DFT results

[r2SCAN meta-GGA] Hf2GaC (hafnium gallium carbide) (#194), (11-20) face, 8.1 Å thin film: mean nearest-neighbour distance = 2.290 Å, slab thickness between the outermost nuclei = 6.466 Å, smallest interatomic separation = 2.137 Å